Computed values

Crystal  Symmetry  System  Method  Remark  Result
W3MoS8 (tungsten molybdenum sulfide)  Imm2, #44  +2.25% biaxial strain in the (010) plane, other dimensions held  GFN1-xTB (tight binding)  -  directional harmonic mean hole mass ⟨1/m_h*⟩⁻¹ 0.796 m_e; ΔE vs. the undeformed cell 11.98 meV/atom; mean in-plane stress σ_∥ (positive = tensile) 4.753 GPa
InF3  Pm-3m  -3% biaxial strain in the (110) plane  LDA  doubtful  directional harmonic mean hole mass ⟨1/m_h*⟩⁻¹ 2.033 m_e
GaAl2P3 (gallium aluminum phosphide)  I-4m2, #119  +1% biaxial strain in the (100) plane  PBEsol  -  directional harmonic mean hole mass ⟨1/m_h*⟩⁻¹ 0.303 m_e; ΔE vs. the undeformed cell 2.166 meV/atom; mean in-plane stress σ_∥ (positive = tensile) 1.755 GPa
CdMg3Sn2O8  Imm2  +2.25% shear strain between [010] and [100]  PBEsol  doubtful  directional harmonic mean hole mass ⟨1/m_h*⟩⁻¹ 2.331 m_e
YAlO3 (yttrium monoaluminate)  I4/mcm, #140  -  mBJ  -  directional harmonic mean hole mass ⟨1/m_h*⟩⁻¹ 2.286 m_e
SnGeSb4S8  Cm  -  PBE  -  directional harmonic mean hole mass ⟨1/m_h*⟩⁻¹ 0.219 m_e
O6Si2Zr  C222, #21  -4.5% biaxial strain in the (100) plane  LDA  doubtful  directional harmonic mean hole mass ⟨1/m_h*⟩⁻¹ 2.097 m_e
LaYAl2O6 (lanthanum yttrium aluminum oxide)  R32, #155  -0.5% biaxial strain in the (0001) plane  revPBE  doubtful  directional harmonic mean hole mass ⟨1/m_h*⟩⁻¹ 1.661 m_e
BeAl2O4  Pnma  +2.25% shear strain between [001] and [100]  PBE  -  directional harmonic mean hole mass ⟨1/m_h*⟩⁻¹ 1.139 m_e; ΔE vs. the undeformed cell 1.833 meV/atom; τ 3.113 GPa
Ga2InP3 (gallium indium phosphide)  P3m1, #156  -2.25% biaxial strain in the (0001) plane, other dimensions held  PBEsol  -  directional harmonic mean hole mass ⟨1/m_h*⟩⁻¹ 0.226 m_e
Cs2AgYCl6 (cesium silver yttrium chloride)  Fm-3m, #225  -  r2SCAN  -  directional harmonic mean hole mass ⟨1/m_h*⟩⁻¹ 0.926 m_e
GeSi  R-3m, #166  +1.5% biaxial strain in the (0001) plane  PBE  doubtful: the gap is so narrow that the bands may be inverted  directional harmonic mean hole mass ⟨1/m_h*⟩⁻¹ 0.094 m_e